[r²SCAN+rVV10] M-phase (P21/c) ZrO2 (001) film with 6 layers of metal ions and vacuum on both sides, 2×1 cell, bare, doped with 1 Si for Zr per 54 Å² cell, dopants in the outermost cation layer (remark: not checked against measurements): mean Si ECoN = 3.9, average Si bond length = 1.632 Å, average Bader effective charge of Si = 3.21 e, mean per-bond change in bond vector at large distances from the dopants = 0.02 Å